First-principles data

the asymmetric 47° grain boundary (-3 7 -6)/(-3 1 -6) in C11b WSi2 by LAK + Landauer transport (remark: the same calculation in r2SCAN missed its lab check on pure metals' clean boundaries; a lower structure may exist; sensitive to the cell, as the crystal has few channels) → area-specific resistance 26.5 fΩ m², mean reflection coefficient for electrons arriving from the (3̄ 7 6̄) grain 78.3 %, mean reflection coefficient for electrons arriving from the (3̄ 1 6̄) grain 79.7 %, Landauer G/A 0.02986 ×10¹⁵ S/m²
hcp Ru(0001) / ~10 Å melt-quenched W₅Si₃ / hcp Ru(0001) junction, small samples, N = 3, lowest-energy one taken, film stack named from the bottom layer upward, close-packed directions parallel by LAK + Landauer transport (remark: the same calculation in r2SCAN missed its lab check on sharp joins of pure metals; a learned potential made the glass) → area-specific resistance 2.65 fΩ m², average electron reflection coefficient 81.8 %, Landauer G/A 0.3085 ×10¹⁵ S/m²
C54 TiSi₂ 30° (1̄ 5̄ 7)/(1 7̄ 5) asymmetric GB, cell setting with a < b < c by LAK + Landauer transport (remark: the same calculation in r2SCAN missed its lab check on pure metals' clean boundaries) → area-specific resistance 2.01 fΩ m², mean reflection coefficient for electrons arriving from the (1̄ 5̄ 7) grain 55.1 %, mean reflection coefficient for electrons arriving from the (1 7̄ 5) grain 55.4 %, Landauer G/A 0.2744 ×10¹⁵ S/m²
Σ43 (556)[1-10] symmetric tilt grain boundary in bcc Ta by LAK + Landauer transport (remark: the same calculation in r2SCAN missed its lab check; a lower structure may exist; may depend on the cell's size) → area-specific resistance 1.37 fΩ m², average electron reflection coefficient 69.1 %, Landauer G/A 0.5048 ×10¹⁵ S/m²
the asymmetric 43.1° grain boundary (3 -15 5)/(13 -9 3) (Σ37) in fluorite CoSi2 by PBEsol + Landauer transport (remark: the same calculation in r2SCAN missed its lab check on pure metals' clean boundaries) → area-specific resistance 2.80 fΩ m², mean reflection coefficient for electrons arriving from the (3 1̄5 5) grain 69.4 %, mean reflection coefficient for electrons arriving from the (13 9̄ 3) grain 69.5 %, Landauer G/A 0.2476 ×10¹⁵ S/m²
Σ25 (534)[11-2] symmetric tilt grain boundary in bcc Nb by r2SCAN + Landauer transport (remark: this method missed its lab check; may depend on the cell's size; the boundary changed form in its last relaxation; may not be converged) → area-specific resistance 0.596 fΩ m², average electron reflection coefficient 52.8 %, Landauer G/A 0.8847 ×10¹⁵ S/m²
Σ57 (871)[-111] symmetric tilt grain boundary in bcc W by PBEsol + SOC + Landauer transport (remark: the same calculation in r2SCAN missed its lab check) → area-specific resistance 1.05 fΩ m², average electron reflection coefficient 44.3 %, Landauer G/A 0.4221 ×10¹⁵ S/m²
bcc-W(110)/7-monolayer bcc-Mo(110)/bcc-W(110) stack, stacking listed from the bottom, up to 0.4% strain, close-packed rows aligned by r2SCAN + Landauer transport (remark: this method missed its lab check on sharp joins of pure metals; an idealized interface; may not be converged) → area-specific resistance 0.150 fΩ m², average electron reflection coefficient 10.8 %, Landauer G/A 0.7197 ×10¹⁵ S/m²